DFT results

Calculations on a surface As atom (bonded to 2 In, and to O of the adsorbate; 0.2 Å above the adsorbate-free surface's top heavy atom) beside adsorbed atomic O on clean (110) surface of In0.5Ga0.5As (0.69 nm⁻² coverage) with r2SCAN+rVV10 (remark: the alloy is an ordered stand-in; a bond of the surface opens) yield a shortest bond length As-In of 2.60 Å, a longest bond length As-In of 2.70 Å and a bond length As-O (to the adsorbate) of 1.80 Å.